Simulation summary

MnPtO4 (C2/m) was studied in mBJ, where its net magnetization equals 0.5 μ_B/atom.
Li2AgAsI6 (R-3) was studied in DFT-HSE06, where its E_f equals -0.7 eV per atom.